First-principles data

compound; case; functional; remark; NQCC C_Q for ¹⁷O [MHz]
amorphous InGaZnO4 generated with a cooling rate of 270 K/ps; "O atom (bonded to 1 In, 1 Ga and 1 Zn; 2.42 Å from the defect) at interstitial H (charge -1; as a hydroxyl; nearest metals Zn at 2.5 Å, In at 2.5 Å, In at 2.7 Å, Zn at 2.7 Å and Zn at 2.8 Å)"; LAK on r2SCAN geometries; "such values missed their lab check; a learned potential made the glass; the structure isn't a minimum in HSE06; it may ionize in a larger cell; metals trap two of the electrons, and in HSE06 such forms are almost never as stable as charge +1; includes a lasting rearrangement of the glass"; 4.75